| Crystal | System | Method | Shortest bond length between an O atom of the adsorbate and an Ir atom of the surface [angstrom] | Largest Δd(C-C) on adsorption [angstrom] | Largest Δr(C–O) upon adsorption [angstrom] | Largest Δr(C–H) upon adsorption [angstrom] |
|---|---|---|---|---|---|---|
| acetone adsorbed on bare Ir(111) | not dissociated, surface concentration 0.98E14 cm-2 | r²SCAN+rVV10 | 2.13 | -0.030 | 0.027 | 0.013 |